First-principles data

With AM05, we obtain for the (100) surface of tetragonal InAl$_4$P$_5$ (indium aluminum phosphide) in #82 (4.4 Å thick) a calculated band gap of 0.90 eV.
Calculations on trigonal RaSb$_2$O$_6$ in #162 with PET-MAD-S 1.6+D3(BJ) (machine-learned potential) yield a shear modulus (Hill average) of 43.42 GPa, a Young's modulus (Hill average) of 112.0 GPa, an elastic constant C11 of 193.3 GPa, an elastic constant C12 of 90.54 GPa, an elastic constant C13 of 54.10 GPa and an elastic constant C33 of 90.97 GPa.
Calculations on a tetragonal barium aluminum sulfide(100) slab in #125 (7.7 Å thick) with HSE yield a calculated band gap of 4.51 eV. Measurements on bulk BaAl2S4 (cubic, Pa-3) find a band gap of 4.1 eV.
Calculations on a neutral $\mathrm{Fe_{Zn}}$ center in hexagonal Fe$_4$ZnGaC$_2$ (iron zinc gallium carbide) in #187 (32-site supercell) with GGA-PBEsol yield a mean outward shift of the defect site's first shell of neighbours of -0.011 Å and a largest shift of a host atom of 0.023 Å.
With GGA-PBEsol, we obtain for a neutral Sc-on-Zr antisite in ScZr2InN in P4/mmm (30-atom cell, from the pure elements) a formation energy of -0.50 eV.
With r2SCAN+SOC, we obtain for the (010) surface of MoBiO4 in Pnc2 (5.4 Å film) a work function of 4.44 eV.
With SevenNet-0 (machine-learned potential), we obtain for rhombohedral Co-Ga-Al compound Co$_3$Ga$_2$Al$_2$ in #166 a lowest optical phonon at the zone centre (negative if imaginary) of 97.91 cm⁻¹.
Calculations on the (11-20) surface of YPt2Al in P63/mmc (10.8 Å film) with vdW-DF-cx yield a density of states within about 0.2 eV of the Fermi level of 0.475 states/eV per atom.
With PET-OMat-S (machine-learned potential), we obtain for YAu4Sn in P4/mmm (remark: without LO-TO splitting) a highest zone-center phonon frequency of 166 cm-1.
With OFR2, we obtain for CrMoB2 in Amm2 (remark: doubtful: it includes the strain energy of another functional's geometry) an energy of mixing from CrB and MoB in the Cmcm structure of 32.58 meV/atom.
With r²SCAN, we obtain for a neutral $\mathrm{Zr_{Ba}}$ center in monoclinic Ba$_2$YZrO$_6$ (barium yttrium zirconium oxide) in #12 (30-atom simulation cell, with respect to the elemental phases) a formation energy of -4.72 eV.
Calculations on the (010) surface of RbNa2H3 in Immm (9.5 Å film) with SOGGA yield an ionization energy of 3.97 eV.